Simulation summary

crystal & symmetry & system & method & ⁷Li A-tensor eigenvalue with the smallest absolute value [MHz] & intermediate-magnitude principal value of the ⁷Li hyperfine tensor [MHz] & A(⁷Li) principal value (largest in magnitude) [MHz] \\
\hline
beta-Ga2O3 & C2/m & Li on Ga's site next to N on O's site, charge 0, spin 1/2, on the O site with 3 Ga at a mean 1.91 Å and the Ga site with 6 O at a mean 2.00 Å, about C1 symmetry, nucleus: Li with 5 O at 1.94 to 2.22 Å, part of the defect, 2.98 Å from the atom with the most spin & HSE06 & -1.20 & -1.26 & 2.06 \\